| Formula | Method | Remark | Density (d) [g/cm^3] | E [GPa] | Average coordination number | avg. bond length [Å] | per-atom formation energy [eV atom⁻¹] |
|---|---|---|---|---|---|---|---|
| melt-quenched amorphous Ge39Te32Se29 | r2SCAN+rVV10 | a learned potential made the glass | 4.918 | 22.317 | 2.757 | 2.534 | -0.058 |